Computed values

Within vdW-DF3-opt2, MgRuSc2 (P4/mmm, no. 123) is found to have an elastic constant C13 of 52.04 GPa, an elastic constant C33 of 65.37 GPa, an elastic constant C44 of 48.69 GPa, a Poisson's ratio (Hill average) of 0.276, a longitudinal speed of sound in a polycrystal of 5.155 km/s and a transverse speed of sound in a polycrystal of 2.868 km/s. YInSe3 (R3m) was studied in rev-vdW-DF2, where its elastic constant C13 equals 17.95 GPa, its elastic constant C33 equals 48.57 GPa, its elastic constant C44 equals 13.08 GPa and its Poisson's ratio (Hill average) equals 0.283. Lu3Co2Zn (P4/mmm) was studied in PBEsol, where its elastic constant C13 equals 61.05 GPa, its elastic constant C33 equals 151.3 GPa, its elastic constant C44 equals 51.00 GPa, its largest spin moment on one atom equals 0.474 μB, its Poisson's ratio (Hill average) equals 0.267 and its longitudinal speed of sound in a polycrystal equals 3.857 km/s. Within PBEsol, Co4GeMn2Si (P4/mmm, no. 123) is found to have an elastic constant C13 of 190.7 GPa, an elastic constant C33 of 323.7 GPa, an elastic constant C44 of 152.4 GPa, a largest spin moment on one atom of 3.036 μB, a Poisson's ratio (Hill average) of 0.298 and a longitudinal speed of sound in a polycrystal of 6.741 km/s. C2PtU2 (I4/mmm, no. 139) was studied in PBEsol, where its elastic constant C13 equals 133.0 GPa, its elastic constant C33 equals 346.1 GPa, its elastic constant C44 equals 48.06 GPa, its largest spin moment on one atom equals 0.865 μB, its Poisson's ratio (Hill average) equals 0.365 and its longitudinal speed of sound in a polycrystal equals 4.113 km/s. Within PBEsol, Mg2MnSc2 (I4/mmm, no. 139) is found to have an elastic constant C13 of 43.67 GPa, an elastic constant C33 of 65.21 GPa, an elastic constant C44 of 48.49 GPa, a largest spin moment on one atom of 1.140 μB, a Poisson's ratio (Hill average) of 0.277 and a longitudinal speed of sound in a polycrystal of 5.570 km/s. Within PBEsol, AlLiSe4Zn2 (I-4, no. 82) (lattice parameters set to LiCd2AlSe4 values) is found to have an elastic constant C13 of 20.19 GPa, an elastic constant C33 of 51.43 GPa, an elastic constant C44 of 27.25 GPa, a Poisson's ratio (Hill average) of 0.211, a longitudinal speed of sound in a polycrystal of 3.877 km/s and a transverse speed of sound in a polycrystal of 2.347 km/s. Ag3Ta (I4/mmm, no. 139) (lattice parameters set to TaPd3 values) was studied in PBEsol, where its elastic constant C13 equals 236.4 GPa, its elastic constant C33 equals 300.9 GPa, its elastic constant C44 equals 106.0 GPa and its Poisson's ratio (Hill average) equals 0.409. Within PBEsol, CsRhS2 (R3m) is found to have an elastic constant C13 of 40.29 GPa, an elastic constant C33 of 108.4 GPa, an elastic constant C44 of 31.16 GPa, a Poisson's ratio (Hill average) of 0.278, a longitudinal speed of sound in a polycrystal of 4.589 km/s and a transverse speed of sound in a polycrystal of 2.544 km/s. Co6PtRh (P-6m2, no. 187) was studied in LDA, where its elastic constant C13 equals 162.7 GPa, its elastic constant C33 equals 493.9 GPa, its elastic constant C44 equals 113.9 GPa, its largest spin moment on one atom equals 1.657 μB, its magnetocrystalline anisotropy (positive for an easy axis) equals 0.115 meV/atom and its magnetocrystalline anisotropy per volume (positive for an easy axis) equals 1.657 MJ/m³. Within PBEsol, AlInSe6Zn3 (R3, no. 146) is found to have an elastic constant C13 of 22.22 GPa, an elastic constant C33 of 95.35 GPa, an elastic constant C44 of 20.02 GPa, a median energy of the optical transitions of 4.960 eV, a Poisson's ratio (Hill average) of 0.277 and a longitudinal speed of sound in a polycrystal of 3.803 km/s. Ir2MnSn4 (R-3m, no. 166) was studied in r2SCAN (remark: not the ground state; doubtful: it relaxed to a cell whose proportions differ from the given one's by over 8%), where its elastic constant C13 equals 79.40 GPa, its elastic constant C33 equals 92.90 GPa, its elastic constant C44 equals 15.20 GPa, its largest spin moment on one atom equals 4.086 μB, its Poisson's ratio (Hill average) equals 0.406 and its longitudinal speed of sound in a polycrystal equals 3.427 km/s.